Lu1 O3 Sc1 in P-3m1, #164 by optB88-vdW → hole mass (harmonic mean over directions) 0.885 m_e
Hf3ZrSe8 in P-42m by DFT-PBE (remark: doubtful) → hole mass (harmonic mean over directions) 0.717 m_e
FeAsS in P21/c, -2% biaxial strain in the (100) plane by DFT-PBE (remark: doubtful: the k-points may have missed a band edge, or a crossing of bands) → hole mass (harmonic mean over directions) 0.921 m_e
Cu2 Ga1 O4 Sc1 in P-3m1, #164 by WC (remark: doubtful) → hole mass (harmonic mean over directions) 1.248 m_e
AlBN2 in Pmc21, +1% uniaxial strain along [100] by DFT (r2SCAN) (remark: doubtful) → hole mass (harmonic mean over directions) 0.923 m_e
Ga2 In2 S1 Se3 in P3m1, #156, -1% isotropic strain within the (0001) plane by vdW-DF → hole mass (harmonic mean over directions) 0.271 m_e
Ba3 O9 Sr1 Ta2 in P6$_{3}$/mmc, #194 by AM05 → hole mass (harmonic mean over directions) 2.422 m_e
Br3 Cl1 O10 Pb6 W2 in Amm2, #38, uniaxial [001] strain of +2% by DFT-PBE → hole mass (harmonic mean over directions) 0.962 m_e, energy relative to the unstrained cell 0.502 meV/atom, uniaxial stress, positive in tension 0.510 GPa